DFT results

With r2SCAN+rVV10//rev-vdW-DF2, we obtain for the reaction Ru(CH2CHCH2)(CH2CHCH)(cod)* → Ru(CH2CHCH2)(cod)* + CH2CHCH* on Ru(0001) (cod: 1,5-cyclooctadiene) (remark: this method puts whole depositions too far uphill) an energy change of the surface reaction, each species adsorbed on its own of -0.21 eV.
With optB88-vdW//rev-vdW-DF2, we obtain for the reaction CH$_3$NCH* + O* → CH$_3$NC* + OH* on the Mo(111) surface (remark: not checked against measurements) an energy change of the surface reaction, each species adsorbed on its own of 0.22 eV.